monoclinic cadmium iron bromide CdFeBr4 [C2/m] was studied in rVV10, where its density of states within about 0.2 eV of the Fermi level equals 0.562 states/eV per atom, its spin polarisation near the Fermi level equals -100 % and its largest spin moment on one atom equals 3.471 μB.
The (10-10) facet of hexagonal SiC (silicon carbide) [P63/mmc] (t_film = 9.9 Å) was studied in r²SCAN, where its density of states within about 0.2 eV of the Fermi level equals 0.358 states/eV per atom.